Task: estimate the r²SCAN + spin-orbit coupling result for KAg₂FeV₂O₈ (space group P-3, trigonal).
Answer: mL(Fe) with the spin axis along [0.03 0.02 1] 0.013 Bohr magnetons and mL(Fe) with the spin axis along [1 0 −0.01] 0.016 Bohr magnetons

Q: What does r²SCAN + spin-orbit coupling give for AgFe(SeO₃)₂ (space group Pna2₁, orthorhombic)?
A: The orbital moment μL of Fe for b-axis magnetisation is 0.017 Bohr magnetons and the Fe orbital magnetic moment (spin quantization axis along a) is 0.017 Bohr magnetons.

Q: What does r²SCAN + spin-orbit coupling give for Zr₂MnFe₃ (space group R-3m, rhombohedral)?
A: The Zr orbital moment for magnetization along the c axis is -0.018 Bohr magnetons, the Mn orbital moment for magnetization along the c axis is -0.003 Bohr magnetons, the Fe orbital moment for magnetization along the c axis is 0.044 Bohr magnetons, the Zr orbital magnetic moment (spin quantization axis along a) is -0.020 Bohr magnetons, the Mn orbital magnetic moment (spin quantization axis along a) is 0.005 Bohr magnetons and the Fe orbital magnetic moment (spin quantization axis along a) is 0.042 Bohr magnetons.

Task: estimate the r²SCAN + spin-orbit coupling result for Ca3Ni6PdPt2 (space group R-3m).
Answer: Ni orbital magnetic moment (spin quantization axis along a) 0.032 Bohr magnetons and Pt orbital magnetic moment (spin quantization axis along a) 0.059 Bohr magnetons

Task: estimate the r²SCAN + spin-orbit coupling result for Tl₃CrSb₂Se₆ (space group C2/m, monoclinic).
Answer: mL(Cr) with the spin axis along [1 0 −0.47] -0.008 Bohr magnetons, mL(Sb) with the spin axis along [1 0 −0.47] -0.003 Bohr magnetons, orbital moment μL of Cr for b-axis magnetisation -0.011 Bohr magnetons and orbital moment μL of Sb for b-axis magnetisation -0.002 Bohr magnetons

Task: estimate the r²SCAN + spin-orbit coupling result for Nb2FePt9 (space group P4/mmm).
Answer: Fe orbital moment for magnetization along the c axis 0.057 Bohr magnetons and orbital moment μL of Fe for b-axis magnetisation 0.078 Bohr magnetons

Q: What does r²SCAN + spin-orbit coupling give for ScHf₂Co₃ (space group P4/mmm, tetragonal)?
A: The Hf orbital moment for magnetization along the c axis is -0.024 Bohr magnetons, the Sc orbital magnetic moment (spin quantization axis along a) is -0.009 Bohr magnetons and the Hf orbital magnetic moment (spin quantization axis along a) is -0.018 Bohr magnetons.

Q: What does r²SCAN + spin-orbit coupling give for Fe2Co3Si (space group Cmmm)?
A: The orbital moment μL of Fe for b-axis magnetisation is 0.055 Bohr magnetons, the orbital moment μL of Si for b-axis magnetisation is -0.002 Bohr magnetons, the Fe orbital magnetic moment (spin quantization axis along a) is 0.050 Bohr magnetons and the Si orbital magnetic moment (spin quantization axis along a) is -0.002 Bohr magnetons.